First-principles data

* CaMgSi$_2$O$_6$ with an amorphous structure, reaction Ca-O + H2O → Ca-OH + H-O of one molecule with one Ca-O bond, at one 2.36 Å bond picked as typical, with the attacked Ca bonded to 6 O, and the leaving O to 1 Si, 1 Mg and 1 Ca at angles of 104° and 129° to the bond: rev-vdW-DF2 on r2SCAN+rVV10 geometries (remark: not checked against measurements; a learned potential made the glass; other bonds change too; the search is unsure in glasses with a metal) pre-reactive complex energy relative to the separated reactants (free molecule and empty glass) -0.85 eV
* F ingress at the Si-terminated (111) face of TiSi$_2$ (C54), axes a < b < c, 1.5 F atoms/nm², from its most stable site on the surface to that up to 2.15 Å deep: BEEF-vdW on rescaled rev-vdW-DF2 geometries (remark: not checked against measurements; the clean surface is partly reconstructed) overall energy barrier without zero-point correction 3.32 eV
* Mo(NH$_2$)(CO)$_3$* → Mo(NH$_2$)(CO)$_2$* + CO* on the Mo/N-terminated β-Mo$_2$N(001) surface: RPBE//rev-vdW-DF2 forward activation barrier from the adsorbed reactant 0.29 eV
* the gas-phase dissociative ionization e⁻ + NiO(OH) → Ni(OH)⁺ + O + 2 e⁻: r2SCAN-D4//ωB97X-D3(BJ) (remark: not checked against measurements) E$_{th}$ (thermochemical, 0 K) 12.71 eV
* Al(N(CH3)2)2(acac) adsorbed on Al-terminated θ-CuAl2(001), acac: acetylacetonate: rev-vdW-DF2 change in zero-point vibrational energy (ZPVE) upon adsorption 0.02 eV, q$_{Bader}$(ads) -1.77 e, ΔΦ$_{ads}$ at an area of 1.83 nm² per adsorbate -0.54 eV, maximum harmonic vibrational wavenumber of the adsorbate 3036 cm⁻¹
* C$_2$H$_5$ → CH$_3$ + CH$_2$ (gas phase), parent molecule: ethyl radical: ωB97M-V//ωB97X-D3(BJ) (remark: not checked against measurements) bond dissociation energy at 0 K 4.28 eV
* gaseous RuCp2⁺, doublet, cation of: bis(cyclopentadienyl)ruthenium: ωB97X-D3(BJ) zero-point energy 4.664 eV
* AlCl2* on Mo(111): RPBE//rev-vdW-DF2 (remark: the same calculation in rev-vdW-DF2 missed its lab check) formation energy relative to Al(s), HCl(g) and H$_2$(g) -4.20 eV
* perovskite-phase SrTiO$_3$ with Hf occupying 1 of the Ti sites in 4 formula units, P4 phase in a (001) film epitaxially constrained to the SrVO$_3$ lattice, referred to pseudocubic axes a ≤ b: DFT-PBEsol (remark: the same calculation in r2SCAN+rVV10 missed its lab check; for one orientation of the dopants; the cell is polar, so this may be a frozen ferroelectric's response; r2SCAN+rVV10 missed a lab check of how strain shifts anatase's soft mode; omits the quantum motion that keeps real SrTiO3 non-polar) soft phonon frequency for polarization along a 134 cm⁻¹, ω$_{soft}$ (E ∥ b) 134 cm⁻¹, frequency of the soft mode polarized along c 128 cm⁻¹, proportion of the ionic dielectric response along a arising from the soft phonon 0.18, Δε$_{soft}$/ε$_{ion}$ along b 0.18, relative contribution of the soft mode to the lattice dielectric constant along c 0.31
* amorphous SiO$_2$ surface bearing 4.1 OH groups per nm², reaction O-[C8H11O2Si]* + Ru(EtCp)2 → O-Ru(EtCp)* + [C8H11O2Si]EtCp (Ru(EtCp)2 = bis(ethylcyclopentadienyl)ruthenium) at a full inhibitor layer of trimethoxy(phenyl)silane (bound by SiPh(OMe)3 + H* → SiC8H11O2* + CH4O; 2.1 per nm²), supercell area 1.45 nm², p$_{gas}$ = 10 Pa: transition-state theory on r2SCAN+rVV10 (remark: not checked against measurements; a higher saddle may lie on the way; from a constrained structure, not a true saddle; one patch of a glass that a learned potential made; the separated products may be too high; the slab has a lower form; with estimated vibrations) log10 of the net rate per site in s⁻¹ at 150 °C, ignoring competing reactions -42.4, log10 of the net rate per site in s⁻¹ at 250 °C, ignoring competing reactions -34.9, log10 of the net rate per site in s⁻¹ at 350 °C, ignoring competing reactions -29.8
* three-coordinated Si defect (2 × Si, 1 × O neighbors) near the interface of Si(001) with HfO$_2$, 0.6 Å into the Si from interface 2, the lower (001) face of Si against HfO2, total charge 0, reaction: Si• + NH3 → Si-NH2 + H: LC-ωPBE + transition-state theory with a kT/h prefactor (remark: one path at one site in one model; the bonds that change differ from those named; the released atom ends up bonded, not free; not checked against measurements) zero-point-corrected log10 of the reverse reaction rate in s⁻¹ at 125 °C 4.8, zero-point-corrected log10 of the reverse reaction rate in s⁻¹ at 400 °C 8.4
* Si–N scission by H2O (aq, H$_3$PO$_4$-assisted) at corner Si(NH$_2$)-NH of cage Si$_4$(NH)$_6$ (Si3N4 cluster model, H at other corners), extra explicit waters: 3, etchant: 1 M, mechanism: associative: LC-ωPBE-D3(BJ)/SMD//B3LYP-D4 (remark: this method missed its lab check; the change with temperature is unreliable; ωB97M-V's Si-N barriers are far below those from measured etch rates) base-10 logarithm of the per-bond Eyring rate in s⁻¹ at 80 °C and an etchant concentration of 1 mol L⁻¹ 10.5, base-10 logarithm of the per-bond Eyring rate in s⁻¹ at 160 °C and an etchant concentration of 1 mol L⁻¹ 9.6
* bromine-modified amorphous HfO$_2$ in which 5.0 out of 6.7 OH per nm² have been substituted by Br, 1.20 nm² surface cell: HSE06//r2SCAN+rVV10 (remark: a rebuilt layer, which a real surface needn't reach; one patch of a glass that a learned potential made) highest occupied state of the slab relative to the vacuum level -7.89 eV, CBM of the slab vs. vacuum -3.01 eV
* dissociation of YCl$_3$(PH$_3$) into YCl$_2$(PH$_3$) and Cl in the gas phase: CCSD(T)//ωB97X-D3(BJ) (remark: not checked against measurements) bond dissociation energy at 0 K 5.84 eV
* amorphous Ga-Zn oxide (Ga:Zn = 5:1), Ga atom (neighbours O at 1.82, 1.90 and 1.93 Å; H at 2.03 Å; nearest metal Ga at 2.87 Å; 1.67 Å from the defect) at an O vacancy holding one H (charge 0; as H on metal; the missing O was bonded to 3 Ga; nearest metals Ga at 1.3 Å, Ga at 1.7 Å, Ga at 2.8 Å, Ga at 3.3 Å and Ga at 3.5 Å): HSE06 on r2SCAN geometries (remark: a learned potential made the glass; this form is never the stable one in HSE06) atomic s spin population ρ$_s$ in the PAW sphere 0.032 electrons, l = 1 projected spin population in the atom's PAW augmentation sphere 0.044 electrons, d-orbital spin population in the atom's PAW sphere 0.012 electrons
* gaseous NbBr2: ωB97M-V//PBE0-D3(BJ) E$_{BS}$(M$_S$ = 1/2) − E(S = 3/2) 49.2 kJ mol⁻¹
* low-density amorphous InGaZnO$_4$ (5.53 g/cm³), Zn atom (bonded to 4 O at 1.96 to 2.06 Å), quenched structure 4, no defects: r2SCAN with semicore states (remark: such values missed their lab check; a learned potential made the glass) zinc-67 quadrupolar coupling C_Q 30.6 MHz
* V_O defect in the interface region of a-Al$_2$O$_3$ on a-In$_3$GaZn$_2$O$_8$, 5.4 Å deep in a-In$_3$GaZn$_2$O$_8$ from interface 1, bonded to 3 In and 1 Zn, for E$_F$ at the valence band edge of a-In$_3$GaZn$_2$O$_8$ and O$_2$ molecules as the reservoir: HISS (remark: one site in one model; a charge may be bound only by the small cell; not checked against measurements) E$_f$ (q = +1) 1.11 eV
* non-crystalline In-Ga oxide of metal composition In:Ga = 3:1, O atom (bonded to 4 In at 2.09 to 2.25 Å), quenched structure 4, no defects: HSE06 on r2SCAN geometries (remark: such values missed their lab check; a learned potential made the glass) ¹⁷O quadrupole coupling constant (C_Q) -3.31 MHz
* a single Ir adatom on one layer of pseudomorphic Cu on Ir(111): r2SCAN+rVV10 (remark: this method missed its lab check on metal adatoms; the added element's arrangement is assumed) adsorption energy relative to the free atom (negative = bound) -4.787 eV
* (100) crystal plane of beta-phase ZrF$_4$, as a surface, reaction ZrBr4* → Zr vacancy + ZrBr4(g) at a top Zr atom (originally bonded to 6 F), 1.54 nm² surface cell: RPBE//r2SCAN+rVV10 (remark: not checked against measurements; a state may be metastable) ΔE$_{des}$ of the etch product -1.67 eV
* clean (010) surface of orthorhombic NiSi (Pnma setting with b < a and b < c), etch step CH3F(g) → CH3 (on 2 Ni) + F (on 1 Si) (CH3F breaking its C-F bond), 1.13 nm² surface cell: RPBE//r2SCAN+rVV10 (remark: not checked against measurements; the surface is metastable, as it has a lower form) activation energy from the adsorbed state 0.65 eV, E$_{TS}$ relative to the separated reactants 0.79 eV, reverse activation barrier, E$_a$,rev 2.13 eV, overall energy barrier (largest energy rise from any state to any later state) 0.79 eV
* (Zn, Zr)-codoped w-AlN with Zn on 8.33% and Zr on 8.33% of cation sites, (0001) film, +2% epitaxial strain, one Al$_{40}$Zn$_4$Zr$_4$N$_{48}$ SQS supercell: r2SCAN+rVV10 average Z*$_{Born}$(Al) for directions perpendicular to c 2.59 e, mean Born effective charge of aluminum parallel to the c axis 2.77 e, average Z*$_{Born}$(Zn) for directions perpendicular to c 1.86 e, mean Born effective charge of zinc parallel to the c axis 2.02 e, average Z*$_{Born}$(Zr) for directions perpendicular to c 3.77 e, mean Born effective charge of zirconium parallel to the c axis 4.48 e
* gas-phase reaction AlCp3 → AlCp2 + Cp: r2SCAN-D4//PBE0-D3(BJ) (remark: not checked against measurements) bond dissociation energy at 298 K (as an enthalpy) 253.0 kJ mol⁻¹